Computed values

vdW-DF-C09 gives hexagonal AgSc₂SiN₄ [P6̄m2, hexagonal] (remark: doubtful: it includes the strain energy of another functional's geometry) an energy of formation of -1.10 eV/atom.

PBE+D3(BJ) gives tetragonal Pb₂CO₂ [I4̄m2, tetragonal] an energy of formation of 0.21 eV/atom.